Calculated properties

PBEsol gives Ruddlesden-Popper Sr2TiO4 (space group I4/mmm) (+1.5% shear strain between [110] and [001]) (remark: doubtful) a hole mass (harmonic mean over directions) of 1.458 m_e.
PBEsol predicts that CsK2TlCl4 (space group P2/m) (remark: without LO-TO splitting) has a highest zone-center phonon frequency of 154 cm-1.